## monoclinic ordered TaSe<sub>0.75</sub>S<sub>1.25</sub> (No. 8)
LDA results
electronic DOS in a window of about ±0.4 eV centered on the Fermi energy: 0.491 states/eV per atom